First-principles data

r²SCAN+rVV10 run on phosphosilicate glass with one P to eight Si (modelled as Si32P4O74), one Xe atom, at one cell's lowest site, centred 2.72 Å from the nearest atom of the undisturbed glass, closest contact Xe to O 2.98 Å (remark: not checked against measurements; the glass is a bond-switching model) finished: binding energy of the dissolved species in the host (free gas as zero, negative if bound) = 0.29 eV, solution-energy zero-point correction ΔE_ZPE = 0.01 eV
DFT (r2SCAN) run on intermetallic TiAl3 (I4/mmm), point defect Ni_Al, the lowest of the inequivalent sites (remark: not checked against measurements) finished: E_sol(Ni), μ_Ni = E_bulk(Ni), μ_Al = E_bulk(Al) = 0.59 eV
PBEsol on r²SCAN geometries run on MoSi2 (molybdenum silicide) (I4/mmm), point defect Ge_Mo, rich limits set by the pure elements or spontaneous vacancies, ignoring other compounds (remark: not checked against measurements; may not be converged with the cell's size) finished: defect formation energy of dissolved Ge, Mo-rich chemical potentials, bulk Ge reference = 5.51 eV, defect formation energy of dissolved Ge, Si-rich chemical potentials, bulk Ge reference = 3.71 eV
r²SCAN on r²SCAN+rVV10 geometries run on sp²-bonded amorphous phase of BN, one Xe atom, at one cell's lowest site, centred 3.09 Å from the nearest atom of the undisturbed glass, closest contact Xe to B 3.20 Å (remark: not checked against measurements; the glass is a bond-switching model) finished: binding energy of the dissolved species in the host (free gas as zero, negative if bound) = 0.33 eV
r²SCAN+rVV10 run on amorphous SiO2, one Cl2 molecule, at one cell's lowest site, centred 3.34 Å from the nearest atom of the undisturbed glass, closest contact Cl to O 2.79 Å (remark: not checked against measurements; a learned potential made the glass) finished: binding energy of the dissolved species in the host (free gas as zero, negative if bound) = -0.58 eV, solution-energy zero-point correction ΔE_ZPE = 0.02 eV
RPBE on r²SCAN geometries run on Ti2N (P42/mnm), Ni on Ti's site, rich limits set by the pure elements or spontaneous vacancies, ignoring other compounds (remark: not checked against measurements) finished: defect formation energy of dissolved Ni, Ti-rich chemical potentials, bulk Ni reference = 2.39 eV, defect formation energy of dissolved Ni, N-rich chemical potentials, bulk Ni reference = 0.61 eV
RPBE on r²SCAN geometries run on WN (tungsten nitride) (Pm-3m), point defect Au_i (remark: not checked against measurements) finished: heat of solution of Au from bulk gold = 5.36 eV
RPBE on rescaled r²SCAN geometries run on Zr (P63/mmc), point defect O_i, most stable site, O next to 6 Zr, O taken from O2 gas (remark: the same calculation in r2SCAN missed its lab check on heats of solution) finished: solution energy E_sol excluding zero-point energy = -5.07 eV, ΔE_sol (with r2SCAN ZPE correction) = -5.04 eV